{"formula": "LaNb2Ga4", "sg": "I4/mmm", "xc": "r2SCAN", "elastic constant (C11) [GPa]": 201, "elastic constant (C12) [GPa]": 85.4, "elastic constant (C13) [GPa]": 67.8, "elastic constant (C33) [GPa]": 200, "elastic constant (C44) [GPa]": 35.4, "elastic constant (C66) [GPa]": 102}
{"formula": "Ca2Pd6Ge", "sg": "C2/m", "xc": "r2SCAN", "elastic constant (C46) [GPa]": -3.6}
{"formula": "C9H12ClN", "sg": "P-1", "xc": "r2SCAN+rVV10", "elastic constant (C45) [GPa]": -0.2, "elastic constant (C46) [GPa]": -1.7, "elastic constant (C56) [GPa]": 0.3}
{"formula": "Ba4MgSb3O12", "sg": "Im-3m", "xc": "r2SCAN", "elastic constant (C11) [GPa]": 240, "elastic constant (C12) [GPa]": 83.5, "elastic constant (C44) [GPa]": 95.4}
{"formula": "Ti3NiN", "sg": "Cmcm", "xc": "r2SCAN", "elastic constant (C11) [GPa]": 363, "elastic constant (C12) [GPa]": 133, "elastic constant (C13) [GPa]": 110, "elastic constant (C22) [GPa]": 292, "elastic constant (C23) [GPa]": 118, "elastic constant (C33) [GPa]": 361}
{"formula": "MoIr5Al4", "sg": "P4/mmm", "xc": "r2SCAN", "elastic constant (C11) [GPa]": 489, "elastic constant (C12) [GPa]": 142, "elastic constant (C13) [GPa]": 188, "elastic constant (C33) [GPa]": 399, "elastic constant (C44) [GPa]": 171, "elastic constant (C66) [GPa]": 150}
{"formula": "CaAgBiS3", "sg": "P21/m", "xc": "r2SCAN", "elastic constant (C46) [GPa]": -1.0}
{"formula": "MgSeF6", "sg": "P21/c", "xc": "r2SCAN", "elastic constant (C44) [GPa]": 16.2, "elastic constant (C55) [GPa]": 18.9, "elastic constant (C66) [GPa]": 62.3, "elastic constant (C15) [GPa]": -0.2, "elastic constant (C25) [GPa]": -0.2, "elastic constant (C35) [GPa]": 1.4}
{"formula": "Ca2BN2Cl", "sg": "Pnma", "xc": "r2SCAN", "elastic constant (C11) [GPa]": 102, "elastic constant (C12) [GPa]": 40.0, "elastic constant (C13) [GPa]": 60.2, "elastic constant (C22) [GPa]": 99.4, "elastic constant (C23) [GPa]": 44.0, "elastic constant (C33) [GPa]": 115}
{"formula": "BaPdV2O8", "sg": "P-3", "xc": "r2SCAN", "elastic constant (C11) [GPa]": 78.9, "elastic constant (C12) [GPa]": 12.7, "elastic constant (C13) [GPa]": 33.5, "elastic constant (C33) [GPa]": 83.1, "elastic constant (C44) [GPa]": 44.7, "elastic constant (C14) [GPa]": 6.8}
{"formula": "Ba3Sr4Ca5", "sg": "P-1", "xc": "r2SCAN", "elastic constant (C45) [GPa]": 0.5, "elastic constant (C46) [GPa]": -0.5, "elastic constant (C56) [GPa]": -0.1}
{"formula": "Ru2AlGe", "sg": "P4/mmm", "xc": "r2SCAN", "elastic constant (C11) [GPa]": 390, "elastic constant (C12) [GPa]": 170, "elastic constant (C13) [GPa]": 147, "elastic constant (C33) [GPa]": 412, "elastic constant (C44) [GPa]": 109, "elastic constant (C66) [GPa]": 134}
{"formula": "MgPd4Pt2", "sg": "C2/m", "xc": "r2SCAN", "elastic constant (C11) [GPa]": 274, "elastic constant (C12) [GPa]": 164, "elastic constant (C13) [GPa]": 118, "elastic constant (C22) [GPa]": 235, "elastic constant (C23) [GPa]": 154, "elastic constant (C33) [GPa]": 264}
{"formula": "LaY2S3", "sg": "Immm", "xc": "r2SCAN", "elastic constant (C44) [GPa]": 22.1, "elastic constant (C55) [GPa]": 98.2, "elastic constant (C66) [GPa]": 26.5}
{"formula": "Hf2Ti4Al3C3", "sg": "C2/c", "xc": "r2SCAN", "elastic constant (C44) [GPa]": 93.2, "elastic constant (C55) [GPa]": 93.7, "elastic constant (C66) [GPa]": 128, "elastic constant (C15) [GPa]": 0.5, "elastic constant (C25) [GPa]": -0.3, "elastic constant (C35) [GPa]": -0.1}
{"formula": "Zr4TaN4", "sg": "I4/m", "xc": "r2SCAN", "elastic constant (C11) [GPa]": 470, "elastic constant (C12) [GPa]": 179, "elastic constant (C13) [GPa]": 109, "elastic constant (C33) [GPa]": 465, "elastic constant (C44) [GPa]": 120, "elastic constant (C66) [GPa]": 150}